Formula, Symmetry, Case, Theory, Remark, Surface energy γ [J/m2]
monoclinic WTi2VC4, C2/m, "(010) surface plane, slab thickness = 6.0 Å", HSEsol, doubtful: it includes the strain energy of another functional's geometry, 3.7
orthorhombic Ca4AuSnN2, Amm2, "(010) surface plane, slab thickness = 7.0 Å", HSEsol, doubtful: it includes the strain energy of another functional's geometry, 1.1
monoclinic PdIn, C2/m, "(100) surface plane, slab thickness = 17.7 Å", HISS, doubtful: it includes the strain energy of another functional's geometry, 1.4
orthorhombic LaO3, Cmcm, "(001) surface plane, slab thickness = 8.3 Å", r2SCAN meta-GGA, -, 0.6
Cu2Ru3O8, C2/m, "(100) surface, 9.4 Å film", r2SCAN+rVV10, -, 0.6
ScInN2, P3m1, "(11-20) surface, 5.3 Å film", N12, doubtful: it includes the strain energy of another functional's geometry, 1.5
Ba2CaB2S6, C2/m, "(100) surface, 9.9 Å film", MS2, doubtful: it includes the strain energy of another functional's geometry, 0.5
orthorhombic CsLi2Sb, Pmmn, "(100) surface plane, slab thickness = 4.8 Å", DFT (PBEsol), -, 0.4
tetragonal CoNiCuAl3, P4mm, "(110) surface plane, slab thickness = 6.1 Å", r2SCAN meta-GGA, doubtful: it includes the strain energy of another functional's geometry, 1.8
TiWMoAl, F-43m, "(110) surface, 6.6 Å film", DFT (PBEsol), -, 2.4
tetragonal Mg2CuInS4, I-42m, "(100) surface plane, slab thickness = 8.4 Å", r2SCAN meta-GGA, -, 1.2
monoclinic Co2Pt, C2/m, "(100) surface plane, slab thickness = 11.6 Å", PET-OMat-S (machine-learned potential), -, 2.2
Mg3ZnO4, P4/nmm, "(100) surface, 4.5 Å film", r2SCAN+rVV10, -, 2.6
triclinic VRuO3, P-1, "(010) surface plane, slab thickness = 8.5 Å", SevenNet-0 (machine-learned potential), -, 1.7
tetragonal FePd3, I4/mmm, "(100) surface plane, slab thickness = 3.8 Å", PET-OMat-S (machine-learned potential), -, 1.5
VCr5, Cmmm, "(010) surface, 12.0 Å film", MACE-MPA-0 (machine-learned potential), -, 3.2
hexagonal V2Fe3Si, P63/mmc, "(10-10) surface plane, slab thickness = 4.0 Å", r2SCAN meta-GGA, doubtful, 2.8
Mg2STe, I-42d, "(110) surface, 10.7 Å film", HISS, doubtful: it includes the strain energy of another functional's geometry, 0.5
alpha-NaVO3, C2/c, "(110) surface, 13.8 Å film", SOGGA, doubtful: it includes the strain energy of another functional's geometry, 0.3
trigonal PbSnS2, P-3m1, "(10-10) surface plane, slab thickness = 8.3 Å", HSE06 hybrid DFT, doubtful: it includes the strain energy of another functional's geometry, 0.3
trigonal SrCu2Se2, P-3m1, "(11-20) surface plane, slab thickness = 4.1 Å", HISS, doubtful: it includes the strain energy of another functional's geometry, 0.4
tetragonal Ta8Nb, I4/mmm, "(110) surface plane, slab thickness = 13.9 Å", mBEEF, doubtful: it includes the strain energy of another functional's geometry, 2.4
monoclinic CeRuSn, C2/m, "(001) surface plane, slab thickness = 19.2 Å", SevenNet-l3i5 (machine-learned potential), -, 0.9
tetragonal YC2, I4/mmm, "(001) surface, 6.1 Å film", MS0, doubtful: it includes the strain energy of another functional's geometry, 1.0